Simulation summary

Compound  Symmetry  System  Theory  Debye characteristic temperature from elastic data [K]
SrLa2TiO6  R-3  -  DFT (PBEsol)  390.5
BaSr3Hg4In4  Pm  -  DFT (PBEsol)  182.7
Y2SiSe  P4/mmm  -  HSEsol  365.5
HfTa3Pt8  Immm  -  MACE-MPA-0 (machine-learned potential)  257.9
TlPbI3  R-3  -  DFT (r2SCAN)  67.37
CaZnGeS4  I-4  -  DFT (PBEsol)  297.7
Mg2HgZn2Se5  R3m  -  DFT (PBEsol)  211.8
GaSnIO6  P312  -  DFT (PBEsol)  384.4
Zr3Mg  Pmmm  -  hybrid DFT (HSE06)  304.5
Ca4MgTe4S  Immm  -  SevenNet-l3i5+D3(BJ) (machine-learned potential)  255.6
Sr2Au3Ga  Pmm2  -  hybrid DFT (HSE06)  146.8
Ge5Sb3  Pm-3m  -  MACE-MPA-0 (machine-learned potential)  248.0
Hf2TiSnC4  P3m1  -  DFT (PBEsol)  333.7
Cu3AsTe2Se2  C2  -  DFT (PBEsol)  218.4
ordered Ge0.5Si0.5O2  P2/c  -  DFT (r2SCAN)  950.0
Ti2TaBi  P4/mmm  -  hybrid DFT (HSE06)  330.4
Na2InAlS4  I-4  -  DFT (PBEsol)  230.2
RbKAuAs  P21/m  -  hybrid DFT (HSE06)  137.7
ordered Sn0.375Si0.625  R3m  -  rev-vdW-DF2  353.9
InAl3PSb3  R3m  -  PET-OMat-S (machine-learned potential)  275.8
LaSc2In  P4/mmm  -  DFT (r2SCAN)  260.5
YOF  Pnma  -  DFT (PBEsol)  430.8
La2Zr2O7  C2/m  -  DFT (PBEsol)  278.7
Mg2SnGeN4  Pmn21  -  DFT (PBEsol)  545.3
Sc2SbTe  R-3m  -  hybrid DFT (HSE06)  304.4
AlB3P3As  Pm  -  PET-OMAD-S (machine-learned potential)  679.7
NbIn2  P4/mmm  -  hybrid DFT (HSE06)  236.7
InGa3Al2P6  Pmm2  -  GFN1-xTB (tight binding)  380.7
La2PtSe  P4/mmm  -  DFT (PBEsol)  199.2
ScGaCu2O4  P-3m1  1:1 superlattice  DFT (PBEsol)  449.1
SrCdOSe  P63mc  -  DFT (PBEsol)  246.2
La2SnSe  R-3m  -  DFT (PBEsol)  208.3